[r2SCAN meta-GGA] YNbFe4 [F-43m]: J_s = 0.92 T, spin polarization of the density of states at the Fermi level = 12 %
[r2SCAN meta-GGA] BaSr4Ni [C2/c]: J_s = 0.007 T, spin polarization of the density of states at the Fermi level = -17 %
[r2SCAN meta-GGA] Sc3Mg2 [R-3m]: J_s = 0.083 T, spin polarization of the density of states at the Fermi level = -20 %
[r2SCAN meta-GGA] V2FeRh3 [Cmmm]: J_s = 0.086 T, spin polarization of the density of states at the Fermi level = -38 %